[r2SCAN] ScZrRuCu (F-43m): ρ_calc = 7.347 g/cm³, ⟨d_NN⟩ = 2.805 Å, unit-cell parameter a = 6.479 Å, average nearest-neighbor distance at the 8-coordinate Cu site = 2.805 Å